## a-In–Ga–Zn–O with cation ratio In:Ga:Zn = 1:1:4, O atom (bonded to 3 Ga at 1.87 to 1.92 Å), defect-free quenched configuration #3
HSE06 on r2SCAN geometries results
remark: such values missed their lab check; a learned potential made the glass
¹⁷O quadrupole coupling constant (C_Q): 5.51 MHz

## trimethylaluminium on clean Au(111), molecular adsorption, coverage 0.86 nm⁻²
rev-vdW-DF2 results
remark: the real surface's reconstruction is left out
shortest Al_ads–Au_surf bond distance: 2.66 Å

## Langmuir–Hinshelwood step cyclo[CCH2CH2CHCHCH2CHCH](a) + O(a) → cyclo[CCCH2CH2CHCHCH2CH](a) + OH(a) over Rh(211)
rev-vdW-DF2 results
remark: not checked against measurements
reaction energy with each species adsorbed separately: -0.29 eV

## surface reaction CHNH2_ads → NH2_ads + CH_ads on NbSi2(10-12), Si termination
optB88-vdW//rev-vdW-DF2 results
remark: the same calculation in rev-vdW-DF2 missed its lab check; the surface itself rearranges
transition-state energy relative to the adsorbed reactant: 0.96 eV

## thermal ALD Ir on Ir(111), pulse sequence IrH(CO)4 → CH3CH2I → H2, doses: 10 Pa for 2 s then 100 Pa for 10 s then 100 Pa for 10 s, with 5 s purges
a mean-field microkinetic model on rev-vdW-DF2 (worse than guessing on published processes) results
remark: this model missed its lab check; the model has no sink for the precursor's carbon, so any that stays limits growth; unlimited, CVD-like growth from an endless supply of gas, with solid C favoured
net areal density of Ir atoms added per cycle at 100 °C: 4.4 atoms/nm²
net areal density of Ir atoms added per cycle at 200 °C: 1700 atoms/nm²
net areal density of Ir atoms added per cycle at 300 °C: 120000 atoms/nm²
net areal density of Ir atoms added per cycle at 400 °C: 120000 atoms/nm²

## ZnTe, H interstitial defect (H(i))
DD-RSH-CAM results
remark: spin-orbit coupling matters here, and is left out; this method missed its lab check
(+1/-1) defect level above the top of the valence band: 1.24 eV
(+1/-1) defect level below the bottom of the conduction band: 1.57 eV

## Pca2_1 ZrO2 (001) slab in vacuum (6 cation layers), polar along c, 1 O removed from each face per 27 Å² cell and 2 Cl added per O removed, polarity labels refer to the as-cut slab
r2SCAN+rVV10 results
remark: not checked against measurements; the film left that phase as it relaxed, and what it became depends on the search
cation layer 1–2 spacing (numbering from the +P face): 2.361 Å
cation layer 2–3 spacing (numbering from the +P face): 2.710 Å
cation layer 3–4 spacing (numbering from the +P face): 2.360 Å
cation layer 4–5 spacing (numbering from the +P face): 2.710 Å
cation layer 5–6 spacing (numbering from the +P face): 2.361 Å

## the reaction Si(CH3)(OH)* → SiCH3* + OH* on Mo(110)
rev-vdW-DF2 results
remark: not checked against measurements
reaction energy with each species adsorbed separately: -0.71 eV

## Al8Mo3 [C2/m], Mo on Al's site paired with interstitial Al, lowest such form found, cell with β = 101°
r²SCAN results
defect relaxation volume (99-site supercell): 25.1 Å³

## reaction Ta(N(CH3)2)5(g) + 2 SiHCl3(g) → TaSi2(s) + 5 HCN(g) + 1/2 H2(g) + 5 CH4(g) + 6 HCl(g)
optB88-vdW//rev-vdW-DF2 results
remark: this method missed its lab check, putting depositions too far uphill
ΔE_el for the reaction: 11.06 eV
reaction Gibbs energy at 200 °C with all gaseous species at partial pressures of 1 bar: 0.39 eV
reaction Gibbs energy at 300 °C with all gaseous species at partial pressures of 1 bar: -1.56 eV
reaction Gibbs energy at 400 °C with all gaseous species at partial pressures of 1 bar: -3.50 eV

## Ce-substituted ZrO2 with the tetragonal P42/nmc structure and an Ce cation fraction of 6.25%, in-plane lattice fixed to the polar phase's (001) plane at +1% biaxial strain, most stable orientation of this phase, one Zr30Ce2O64 special quasirandom structure
GGA-PBEsol results
remark: not checked against measurements
pseudocubic lattice parameter, shortest axis: 5.062 Å
intermediate pseudocubic lattice parameter: 5.128 Å
longest edge of the pseudocubic cell: 5.326 Å

## Si3N4 [P63/m], β-Si3N4-type structure, in tension along [10-10], other stresses relaxed
r²SCAN results
Si-N bond length (most elongated bond of this type) under a tensile strain of 0%: 1.734 Å
Si-N bond length (most elongated bond of this type) under a tensile strain of 1%: 1.741 Å
Si-N bond length (most elongated bond of this type) under a tensile strain of 2.5%: 1.753 Å
Si-N bond length (most elongated bond of this type) under a tensile strain of 5%: 1.775 Å
Si-N bond length (most elongated bond of this type) under a tensile strain of 7.5%: 1.800 Å
Si-N bond length (most elongated bond of this type) under a tensile strain of 10%: 1.828 Å

## amorphous form of InGaZnO4, In atom (bonded to 5 O and 1 H; to 5 O without the defect; 2.17 Å from the defect) at an O vacancy holding two H (charge 0; as two H on metals; the missing O was bonded to 1 In, 1 Ga and 1 Zn; nearest metals Ga at 1.9 Å, Zn at 2.3 Å, In at 2.5 Å, Ga at 2.8 Å and Ga at 3.1 Å)
HSE06 on r2SCAN geometries results
remark: such values missed their lab check, which had only other elements; a learned potential made the glass; includes a lasting rearrangement of the glass
C_Q(¹¹⁵In): 215 MHz

## amorphous sp²-bonded BN, reaction B-N + NH3 → B-NH2 + H-N of one molecule with one B-N bond, lowest found in a search over such bonds
PBE0-D3(BJ) on r2SCAN+rVV10 geometries results
remark: the same calculation in r2SCAN+rVV10 missed its lab check on reaction energies; the glass is a bond-switching model
energy change on reaction, starting from the free gas and the gas-free glass (negative when favoured): -2.88 eV

## NbC [Fm-3m], W on Nb's site
r²SCAN results
remark: not checked against measurements
E_sol(W), μ_W = E_bulk(W), μ_Nb = E_bulk(Nb): 1.75 eV

## PdAl [P213, no. 198], Pd self-interstitial (Pd(i))
GGA-PBEsol results
remark: the same calculation in r2SCAN missed its lab check on diffusion in compounds
diffusion energy barrier: 0.70 eV
Q (formation plus migration), stoichiometric crystal at 300 °C: 4.18 eV

## a-In–Ga–Zn–O with cation ratio In:Ga:Zn = 2:2:1, Ga atom (bonded to 4 O; 2.51 Å from the defect) at interstitial H (charge -1; as a hydroxyl; nearest metals Ga at 2.5 Å, In at 2.7 Å, Ga at 3.2 Å, In at 3.2 Å and Ga at 3.5 Å)
LAK on r2SCAN geometries results
remark: such values missed their lab check; a learned potential made the glass; it may ionize in a larger cell; metals trap two of the electrons, and in HSE06 such forms are almost never as stable as charge +1; includes a lasting rearrangement of the glass
⁷¹Ga quadrupole coupling constant (C_Q): 18.0 MHz

## pair of neutral Mg and Pb atoms in vacuum, zero of energy at infinitely separated atoms, lowest electronic state obtained
scalar-relativistic PBE0 results
remark: not checked against measurements; lacks spin-orbit coupling, which matters here
energy relative to the separated atoms at R = 1 Å: 130.0 eV
energy relative to the separated atoms at R = 1.1 Å: 84.37 eV
energy relative to the separated atoms at R = 1.2 Å: 55.97 eV
energy relative to the separated atoms at R = 1.3 Å: 37.79 eV
energy relative to the separated atoms at R = 1.4 Å: 25.92 eV
energy relative to the separated atoms at R = 1.5 Å: 17.95 eV

## TaMo2B2 [P4/mbm, no. 127], cell and coordinates from the r²SCAN meta-GGA
LAK results
average Fermi velocity: 5.43 ×10⁵ m/s

## H-covered GaN(0001), reaction Mg(C5H5)2(g) + H* → MgC5H5* + C5H6(g) (exchange with a surface group; the molecule's C atom bonds to the surface group's H atom, and the rest of the molecule stays on the surface) at a surface Ga atom, H on three top atoms in four, 1.05 nm² cell
HSE06-D3(BJ)//r2SCAN+rVV10 results
remark: not checked against measurements; crowded by its periodic images; other bonds change too
forward reaction barrier from the adsorbed state: 1.29 eV
energy of the transition state above the separated reactants: -0.02 eV
reverse barrier (from the adsorbed state): 0.79 eV

## H-terminated 4H-SiC(0001) with bilayer steps, reaction SiHCl(g) + H* → SiH2Cl* (insertion in a surface bond) at a surface C atom at a step's edge, A = 2.62 nm² per surface cell
r2SCAN+rVV10 results
remark: not checked against measurements
forward reaction barrier from the adsorbed state: 1.50 eV
energy of the transition state above the separated reactants: 0.80 eV
reverse barrier: 2.80 eV

## Si-terminated ZrSi2(021) surface with one Si atom at 5.3 Å depth replaced by Cl, axes c < a < b
r2SCAN+rVV10 on rescaled rev-vdW-DF2 geometries results
remark: the same calculation in rev-vdW-DF2 missed its lab check on pure metals
substitutional formation energy E_f (μ_Cl from gaseous HCl minus 1/2 H2, μ_Si from bulk solid Si): 1.76 eV

## interstitial O in a non-crystalline In-Ga-Zn mixed oxide (In:Ga:Zn = 4:1:1 by moles of metal), mean across sites
r²SCAN results
remark: a learned potential made the glass; not checked against measurements, and a related check on crystals missed
(0/-2) defect level above the top of the valence band: 0.63 eV

## V_O–H complex near the a-HfO2/a-InGa3Zn2O8 interface, 0.7 Å into the a-InGa3Zn2O8 from interface 1
HISS results
remark: one site in one model; a nearby site is lower; a lower state of another sort isn't counted; a lower structure may be missing; the passivant doesn't stay bonded at the defect; not checked against measurements
energy required to remove the H atom to a free neutral atom at fixed defect charge +2: 1.46 eV